Simulation summary

La4RuIr (Cmmm), (100) slab, 14.1 Å film by r²SCAN+SOC => work function φ 2.62 eV
Cd9Se3Te5S (P31m), middle pair by B1WC (remark: doubtful: it includes the strain energy of another functional's geometry) => pair binding energy (negative = bound) -0.066 eV
Nb4AuSiC2 (P-6m2), (11-20) slab, 7.9 Å film by BEEF-vdW => density of states within about 0.2 eV of the Fermi energy 0.655 states/eV per atom
Ta5Pd (P4/mmm), (101) slab, 12.4 Å film by HISS+SOC => calculated band gap 0.00 eV
CsK2OsO4 (I-4m2), (100) surface, 12.8 Å film by PBEsol => work function φ 3.05 eV
Hf2ZrV2Se10 (C2/m), sheet, 1 layer by r²SCAN+rVV10 => net spin moment 0.16 Bohr magnetons per atom
MgCdCu2O4 (Cmmm) by SevenNet-0 (machine-learned potential) => highest phonon frequency at q = 0 for the cell used in the calculation 528.8 1/cm
ordered Hf2Sn0.5Ge0.5 (P4/mcc), (101) slab, 6.3 Å film by SevenNet-0 (machine-learned potential) => surface energy γ 1.46 J m-2